First-principles data

* fluorinated monoclinic HfO2(-111), with 18.3 F per nm², Mo atom (bonded to O and 4 Cl, and to F of the surface) of intact adsorbed MoOCl4, coverage 0.76 per nm²: PBEsol ΔSCF on r2SCAN+rVV10 geometries (remark: not checked against measurements; the surface is metastable, as it has a lower form; less sure for a transition metal in a compound) shift in molybdenum 3d5/2 binding energy from that of molybdenum bonded to O and 4 Cl in MoOCl₄ vapour -1.03 eV